First-principles data

Zn on Si's site near the interface of pseudomorphic Si0.75Ge0.25 on Si(001), 2.0 Å into the Si from interface 1, at a site bonded to 4 Si / r2SCAN (remark: one site in one model; shallow levels aren't counted) / stable charge with the Fermi level at the VBM of Si0.75Ge0.25 -1 e / stable charge with the Fermi level at the CBM of Si0.75Ge0.25 -2 e